Computed values

compound, case, theory, remark, result
"initially bare Ge(100), with buckled dimers (p(2×2)), then modified (added HCl: 0.8 per nm²)", "recoil ejection of GeCl from the surface, kick along the outward normal to the group GeCl as a whole, which has 3 Ge-Ge bonds to the surface and whose Ge lies 2.04 Å below the highest atom, 1.28 nm² cell at 0 K", r2SCAN, this method missed its lab check on differences between elements' cohesive energies, ΔE for removal of neutral GeCl to infinity (all atoms frozen) 4.86 eV
pristine Mo(110) after an uptake of 21.5 F atoms nm⁻², "recoil ejection of F from the surface, outermost F atom with 1 F-Mo bond to the surface, recoil along the outward surface normal, 0.84 nm² cell, 0 K", RPBE on r2SCAN geometries, the same calculation in r2SCAN missed its lab check on differences between elements' cohesive energies, neutral F removal energy at frozen geometry 5.17 eV
"hydroxylated monoclinic HfO2(001), with 7.6 bridging OH per nm², then modified (OH replaced by F: 0.9 per nm²)", "recoil ejection of Hf from the surface, surface-normal outward recoil, Hf with 5 Hf-O / 1 Hf-F bonds to the surface, 1.75 Å below the topmost atom, lateral cell 1.06 nm², 0 K", r2SCAN, not checked against measurements, neutral Hf removal energy at frozen geometry 25.05 eV
(111)-oriented Si slab terminated with one Cl per top atom and then given 0.9 F-for-Cl substitutions per nm², "recoil ejection of SiF from the surface, SiF group with 3 Si–Si bonds to the solid and its Si at 2.07 Å below the outermost atom, launched as a whole along the outward normal, 1.15 nm² surface cell, T = 0 K", HSE06 on r2SCAN geometries, the same calculation in r2SCAN missed its lab check on differences between elements' cohesive energies, ΔE for removal of neutral SiF to infinity (all atoms frozen) 6.28 eV